1. 6H-CSi, uniaxial ε_[0001] = +3%, ε$_⊥$ = 0: DFT (PBEsol) directionally averaged hole effective mass (harmonic mean) 0.688 m_e, strain energy per atom 14.86 meV per atom, tension-positive uniaxial stress 15.29 GPa; vs experimental value: CSi (6H, P63mc): hole mass = 1 m_e (p-type, Hall measurements)
2. 3C-GaP: PBE+D3(BJ) directionally averaged hole effective mass (harmonic mean) 0.206 m_e; vs experimental value: hole mass = 0.5 m_e (298 K)